Simulation summary

Zn2HfSnO6 [P2_1/c] was studied in DFT (r2SCAN) (remark: doubtful: it includes the strain energy of another functional's geometry), where its energy of formation equals -2.34 eV per atom.

lead(II) sulfide [Cmcm] was studied in AM05, where its calculated smallest direct gap equals 1.091 eV. Experiment gives PbS (rocksalt, Fm-3m) a smallest direct gap of 0.41 eV (300 K).

Sr2TiSnO6 [P4mm] was studied in DFT (PBE), where its hole mass (harmonic mean over directions) equals 1.108 m_e.

zinc germanium arsenide [P-4m2] was studied in DFT (PBEsol) (remark: doubtful: it includes the strain energy of another functional's geometry), where its energy relative to the I-42d structure equals 25.31 meV/atom.

Cd7Pb [P4/mmm] was studied in DFT (PBEsol) (remark: without LO-TO splitting), where its top optical phonon equals 118 cm⁻¹.

PbGeC2 [P-4m2] (ε_[110] = -1%, uniaxial) was studied in PET-OMat-S (machine-learned potential), where its energy relative to the unstrained cell equals 0.696 meV/atom and its uniaxial stress, positive in tension equals -1.490 GPa.

Nb3Ti2Si3 [P6_3/mcm] (using the Zr3Ti2Si3 cell parameters) was studied in DFT (PBEsol), where its density of states within about 0.4 eV of the Fermi level equals 0.952 states/eV per atom.

Within DFT (PBE), SnGePb6 [P-42m] ((001) plane strained biaxially by -0.75%) is found to have a calculated band gap of 0.00 eV.

Within DFT (PBEsol), a freestanding sheet of ZrSnS4 (in-plane uniaxial ε = +1.5%, ⊥ shortest lattice translation) (remark: without LO-TO splitting) is found to have a top optical phonon of 343 cm⁻¹.

Ba2Zr2N3F3 [P-4m2] was studied in HSE06@PBE, where its calculated smallest direct gap equals 3.195 eV.

A freestanding sheet of MoSeTe was studied in PET-OMat-S (machine-learned potential), where its energy of formation equals -0.27 eV per atom.

Within DFT (PBE), beta-LiAl [Fd-3m] is found to have a volume of 16.0 Å³ per atom.